Calculated properties

Task: estimate the LDA result for Ru2NiAl in Fm-3m.
Answer: calculated bandgap 0.00 eV

Q: What does vdW-DF2 give for LiScS2 in P3m1, #156?
A: The volume is 19.3 Å^3/atom.